clean m-ZrO2(-111), surface Zr atom (bonded to 6 O, and to O and C of the adsorbate; 0.9 Å below the adsorbate-free surface's top heavy atom) beside intact adsorbed CO2, adsorbate coverage of 0.75 per nm² by HSE06 ΔSCF on r2SCAN+rVV10 geometries (remark: its lab check passed, but had no case like this; less sure for a transition metal in a compound) -> core-level Zr 3d5/2 binding-energy shift (relative to the substrate's own line) 0.27 eV